[PBEsol on HSE06 geometries] 3C-silicon carbide (F-43m, no. 216), Mo_Si, 3C polytype, charge 0, spin 1, about Td symmetry, nucleus: Mo with 4 C at 2.03 Å, part of the defect and with the most spin (remark: not checked against measurements): ⁹⁵Mo nuclear quadrupole coupling constant = 0.00 MHz